Computed values

When the (11-20) surface of CdZnSe2 (space group P3m1) (8.3 Å film) is calculated with PW91, the electron affinity is 4.05 eV.
When Mn substituting for Re in Re2C (space group P63/mmc) (1 in 16) is calculated with RPBE, the density of states within about 0.4 eV of the Fermi level is 0.286 states/eV per atom.
We ran PBE on LaIrSi3 (space group I4mm) and found that its formation energy is -0.85 eV/atom.
We ran PBE on a neutral B antisite on the Te site in a sheet of B2S2Te (calculated in a cell of 35 atoms) and found that its density of states within about 0.4 eV of the Fermi level is 0.282 states/eV per atom.
When the (010) facet of hexagonal TiTaSi2 (space group P-6m2, No. 187) (8.7 Å thick film) is calculated with PBEsol, the density of states within about 0.2 eV of the Fermi level is 0.705 states/eV per atom.
When the (11-20) surface of Ge2SiC (space group P3m1) (8.8 Å film) is calculated with r²SCAN+rVV10, the ionization potential is 4.71 eV.
When N substituting for O in LaOH (space group P4/nmm) (6.25% N) is calculated with PBE, the lattice constant a is 8.110 Å, the lattice constant c is 5.701 Å, the mean distance from the doped site to its 4 nearest neighbours is 2.466 Å and the change in volume per atom is 0.381 %.
We ran PBE on tetragonal ZrSnO4 (space group I4_1/a, No. 88) and found that its volume is 11.8 Å³/atom.
When hexagonal ordered TiSi0.5Ge0.5 (space group P-6m2, No. 187) is calculated with PET-OMat-S (machine-learned potential), the formation energy is -0.40 eV/atom.
We ran PBE+D3 on cubic ordered Zn0.25Hg0.75S (space group P-43m, No. 215) and found that its volume is 24.1 Å³/atom.
When As substituting for P in Mo4BCP2 (space group P-3m1) (1 in 8) is calculated with PBEsol (remark: doubtful: it includes the strain energy of another functional's geometry), the substitution energy is 0.58 eV.
When cubic ordered Sc0.25Al0.75N (space group P-43m, No. 215) is calculated with PBE, the mean electronic relative permittivity is 5.380, the long-wavelength refractive index (mean over directions) is 2.320 and the birefringence (extraordinary less ordinary index) is 0.000.